Simulation summary

* GaN (wurtzite), Be content 12.5% and Ti content 12.5% of cation sites, relaxed lattice parameters and positions (zero stress), one Ga36Be6Ti6N48 SQS, no configurational averaging: r2SCAN+rVV10 mean Z* of Ga normal to the c axis 2.69 e, average Born effective charge of Ga, ∥ c 2.83 e, mean Z* of Ti normal to the c axis 3.53 e, average Born effective charge of Ti, ∥ c 4.04 e, mean Z* of Be normal to the c axis 1.87 e, average Born effective charge of Be, ∥ c 1.99 e
* w-Ga0.75Sc0.25N:Y with Y at 4.17% of cation sites, relaxed lattice parameters and positions (zero stress), one Ga34Sc12Y2N48 SQS, no configurational averaging: r2SCAN+rVV10 mean Z* of Ga normal to the c axis 2.70 e, average Born effective charge of Ga, ∥ c 2.78 e, mean Z* of Sc normal to the c axis 3.04 e, average Born effective charge of Sc, ∥ c 3.32 e, mean Z* of Y normal to the c axis 3.26 e, average Born effective charge of Y, ∥ c 3.49 e